- germanium diffusion along the CSL heterointerface of Rh(111) and Al-terminated α-phase Al2O3(0001), matched at 3:1 surface cells, rotated by 30°, Al2O3 strained by -2.2% and -2.2%: DFT (PBEsol) (remark: the same calculation in r2SCAN missed its lab check; an idealized interface; the cell's two interfaces act on each other across the thin layer) energy of the substitutional Ge above the most stable state of Ge there 0.00 eV, energy of the pair of substitutional Ge and a vacancy on Rh sites above the most stable state of Ge there 0.81 eV